DFT results

PET-OMat-S (machine-learned potential) run on tetragonal AgGaSr₂(110) slab (#123), 8.1 Å thin film finished: surface formation energy = 0.4 J/m2
PBEsol+D3(BJ) run on rhombohedral ordered Mg₀.₂Zn₀.₈S₀.₈Te₀.₂(112̄0) slab (#160), 7.9 Å thin film finished: surface formation energy = 0.7 J/m2
TM run on Fe2Co3Ni2 (C2/m), (100) surface, 3.8 Å film (remark: doubtful: it includes the strain energy of another functional's geometry) finished: surface formation energy = 3.1 J/m2
GGA-PBEsol run on tetragonal OSc₂(100) slab (#141), 10.9 Å thin film finished: surface formation energy = 1.3 J/m2
r²SCAN+rVV10 run on orthorhombic Al₂Ru₃Ti(010) slab (#65), 19.0 Å thin film finished: surface formation energy = 2.6 J/m2
r²SCAN run on Sc5Bi4Te (I4/m), (100) surface, 9.3 Å film finished: surface formation energy = 0.7 J/m2
r²SCAN+SOC run on rhombohedral Nb₇Rh₆(101̄1) slab (#166), 8.9 Å thin film (remark: doubtful: it includes the strain energy of another functional's geometry) finished: surface formation energy = 2.6 J/m2
HSE run on tetragonal Ag₃Al₃Cu(110) slab (#107), 8.4 Å thin film (remark: doubtful: it includes the strain energy of another functional's geometry) finished: surface formation energy = 0.9 J/m2
GGA-PBEsol run on tetragonal BiNbZr₂(110) slab (#123), 10.4 Å thin film finished: surface formation energy = 1.4 J/m2
HSE run on Hg2Zn2S3Se (Cm), (010) surface, 8.0 Å film finished: surface formation energy = 0.2 J/m2
r²SCAN+SOC run on Sc2Zn2Sn (P4/mbm), (100) surface, 6.8 Å film (remark: doubtful: it includes the strain energy of another functional's geometry) finished: surface formation energy = 1.3 J/m2
r²SCAN run on tetragonal Au₂Cu(001) slab (#139), 5.5 Å thin film finished: surface formation energy = 0.9 J/m2
MS0 run on trigonal Mg₂Pd₃Sn(112̄0) slab (#164), 11.3 Å thin film (remark: doubtful: it includes the strain energy of another functional's geometry) finished: surface formation energy = 1.1 J/m2
TM run on orthorhombic GePtYb(001) slab (#62), 11.2 Å thin film (remark: doubtful: it includes the strain energy of another functional's geometry) finished: surface formation energy = 1.6 J/m2
GGA-PBEsol run on tetragonal CuPt₂(001) slab (#139), 11.2 Å thin film finished: surface formation energy = 2.2 J/m2
HSE run on MgSi2O5 (Cmcm), (001) surface, 14.4 Å film finished: surface formation energy = 0.8 J/m2
MACE-MPA-0 (machine-learned potential) run on Ag5BiTe6 (C2/m), (010) surface, 12.4 Å film finished: surface formation energy = 0.3 J/m2
HSE run on MgYPd (Pnma), (001) surface, 12.8 Å film (remark: doubtful: it includes the strain energy of another functional's geometry) finished: surface formation energy = 1.2 J/m2
SevenNet-l3i5 (machine-learned potential) run on monoclinic Li₃O₄Os(010) slab (#12), 7.2 Å thin film (remark: not the ground state) finished: surface formation energy = 0.9 J/m2
r²SCAN run on tetragonal Ni₃Pt₂(101) slab (#139), 5.3 Å thin film finished: surface formation energy = 2.1 J/m2
r²SCAN run on triclinic Br₃K(001) slab (#2), 21.0 Å thin film (remark: doubtful: it includes the strain energy of another functional's geometry) finished: surface formation energy = 0.1 J/m2
r²SCAN run on Ba2IrO4 (I4/mmm), (100) surface, 6.0 Å film finished: surface formation energy = 1.1 J/m2
r²SCAN+SOC run on monoclinic Pd₂Pt₈Rh(100) slab (#12), 13.6 Å thin film (remark: doubtful: it includes the strain energy of another functional's geometry) finished: surface formation energy = 1.9 J/m2
r²SCAN run on orthorhombic BaMnN₃(100) slab (#63), 8.3 Å thin film finished: surface formation energy = 1.0 J/m2
HSE run on tetragonal CoNa₃O₂(100) slab (#136), 13.9 Å thin film finished: surface formation energy = 0.5 J/m2
r²SCAN+rVV10 run on cubic Ir₃W(111) slab (#221), 8.9 Å thin film (remark: doubtful: it includes the strain energy of another functional's geometry) finished: surface formation energy = 2.8 J/m2
HSE run on tetragonal CuMnNi₂(100) slab (#139), 3.6 Å thin film (remark: doubtful: it includes the strain energy of another functional's geometry) finished: surface formation energy = 1.6 J/m2
LDA run on monoclinic Ge₄NbW(110) slab (#12), 12.4 Å thin film (remark: doubtful: it includes the strain energy of another functional's geometry) finished: surface formation energy = 2.0 J/m2
r²SCAN run on LaPtInGa2 (P4/nmm), (100) surface, 6.6 Å film finished: surface formation energy = 1.1 J/m2
GGA-PBEsol run on cubic AgIrScZr(110) slab (#216), 4.7 Å thin film finished: surface formation energy = 1.4 J/m2
AM05 run on matlockite-type BaFI (P4/nmm), (100) surface, 9.2 Å film finished: surface formation energy = 0.3 J/m2
GGA-PBEsol run on NbNi (P4/mmm), (110) surface, 7.6 Å film finished: surface formation energy = 2.6 J/m2